ZnPd3Sr2Si4 [C222], Cu_Pd (4-fold site), 1 of 9 replaced by HISS => DOS near EF (about ±0.4 eV) 0.305 states/eV per atom
Ti4Nb3VN8 [Cm], Mo substituting for Ti (site 3 of 4), 1 in 12 by MS0 => DOS near EF (about ±0.4 eV) 0.410 states/eV per atom
Ta3NiS6 [P6322], neutral Ta vacancy (site 1 of 2), 40-atom cell by LDA => DOS near EF (about ±0.4 eV) 0.515 states/eV per atom, electron spin polarization in an energy window around EF -2.69 %, net spin magnetisation per cell 2.141 Bohr magnetons, maximum site-projected spin moment 0.598 Bohr magnetons
Ga4InPt3Ca2 [C222], Zn_Ga (site 1 of 3), 1 of 12 replaced by HSE12s => DOS near EF (about ±0.4 eV) 0.373 states/eV per atom
Ti3Nb2Hf2C7 [R-3m], B_C (next to 3 Hf and 3 Nb), doped with 14.3% boron by HSE12s => DOS near EF (about ±0.4 eV) 0.179 states/eV per atom
Nb5Ti5Si6 [Cm], Va_Nb^{0} (next to 6 Nb, 5 Si and 4 Ti), 48-site supercell by PBEsol => DOS near EF (about ±0.4 eV) 0.744 states/eV per atom
Mg4IrCu [P4/mmm], neutral Cu-on-Mg antisite (13-fold site), 24-atom cell by PBEsol => DOS near EF (about ±0.4 eV) 0.327 states/eV per atom
W3Ti [R-3m] by r²SCAN => DOS near EF (about ±0.4 eV) 0.792 states/eV per atom